DFT results

formula, symmetry, system, functional, remark, result
Ir5Rh4, I4/mmm, "(001) face, film thickness 3.8 Å", HSE06, -, "near-Fermi-level density of states (DOS, window half-width ≈ 0.2 eV) 1.215 states/eV per atom"
Nb3VO10, Pm, -, rVV10, -, electron band mass 2.12 m0
3R-CuInO2, -, "Se-on-O substitution, site fraction 1/14", B3PW91, -, computed largest spacing between adjacent energy levels near the Fermi level 2.042 eV; computed electronic gap between occupied and empty levels 2.042 eV
Cr, Im-3m, "(311) surface, 4.7 Å film", r2SCAN, doubtful, "near-Fermi-level density of states (DOS, window half-width ≈ 0.2 eV) 0.500 states/eV per atom; spin polarization ratio near the Fermi energy -3.61 %; largest atomic spin magnetic moment 3.747 μ_B"
ordered AlP0.75As0.25, P-4m2, "Ga-on-Al substitution (next to 4 P), site fraction 1/16", PBEsol, -, substitutional energy 0.37 eV
BaMg2As2O8, R-3, "Mo-on-As substitution, site fraction 1/8", r2SCAN, -, net spin magnetization integrated over the cell 1 μ_B
Sr2YSbO6, P2_1/c, "(010) face, film thickness 8.8 Å", r2SCAN, -, VBM depth below vacuum 5.90 eV
Sn3Ge4C, R3m, -, r2SCAN, -, "near-Fermi-level density of states (DOS, window half-width ≈ 0.4 eV) 0.139 states/eV per atom; mixing enthalpy with respect to P-43m Sn3Ge5 and P-43m Sn3C5 98.08 meV/atom"
NbMoS2Se2, Pm, "neutral vacancy on the S sublattice (site 1 of 4), calculated in a cell of 24 atoms", rVV10, -, "near-Fermi-level density of states (DOS, window half-width ≈ 0.4 eV) 0.539 states/eV per atom"
RbSrCl2Br, P4/mbm, -, PBEsol, -, bulk elastic modulus 21 GPa
ordered SrAl0.25In0.75, Pm, -, PET-OMat-S (machine-learned potential), -, formation energy from the elements -0.26 eV/atom
TaSn2PtSe8, Pm, "2D form, 1 monolayer", HSE06+D3(BJ), doubtful: it includes the strain energy of another functional's geometry, formation energy from the elements -0.35 eV/atom